First-principles data

B2 MgAg / EAM (force field) / energy relative to the P3m1 phase 70.53 meV/atom
beta-quartz-type BeF2 / GW (G₀W₀@PBE) / calculated direct band gap 12.77 eV
Al8As7P in Pmm2 / DFT (PBEsol) / softest optical mode frequency at q = 0 (negative if unstable) 69.77 cm-1 / relative permittivity εr (electronic contribution, averaged over directions) 9.428 / static refractive index n(0) averaged over directions 3.071
GaScN2 in P-4m2 / MACE-MPA-0 (machine-learned potential) / heat of formation -1.00 eV/atom
ScGa2AlO6 in Cm / DFT (PBE) / heat of formation -2.54 eV/atom
ZrMoPd6 in Pmm2 / DFT (PBE) / average volume per atom 15.8 A^3/atom
La2RuAlO6 in I4/m, [001] axis strained uniaxially by +2.4% / DFT (PBE) / unit cell dimension a 5.443 Å / c 8.071 Å / ρ 6.969 g/cm3 / average distance from each atom to its closest neighbor 2.046 Å / minimum first-shell distance around La 2.513 Å / largest La–ligand distance in the first coordination shell 2.722 Å
rutile NiF2 in P42/mnm, +1.6% biaxial strain in the (001) plane, other dimensions held / PBE+U / net magnetic moment μ 0.00 Bohr magnetons per atom
HfTi5Si6 in Pmmm, at a pressure of 5 GPa / DFT (r2SCAN) / largest Ti–ligand distance in the first coordination shell 2.862 Å / (V − V0)/V0 -3.583 %
CrTiCN in Cm / DFT (PBEsol) / unit cell dimension a 5.061 Å / lattice constant b 2.991 Å / c 5.043 Å / ρ 5.828 g/cm3 / average distance from each atom to its closest neighbor 2.052 Å / β angle of the conventional unit cell 110.0 °
Ru2Au2CdGe in P-6m2 / DFT (PBEsol) / calculated band-gap energy 0.00 eV
GdHgTl in P63/mmc / DFT (PBE) / average volume per atom 26.5 A^3/atom